DFT results

an O vacancy near the interface of amorphous HfO2 on monolayer WS2, 3.0 Å into the amorphous HfO2 from interface 2, at a site bonded to 4 Hf by r²SCAN+rVV10 (remark: one site in one model; shallow levels aren't counted; a nearby site is lower; a lower state of another sort isn't counted; a lower structure may be missing) -> charge state of lowest formation energy for EF from Ev to Ec of monolayer WS2 2 e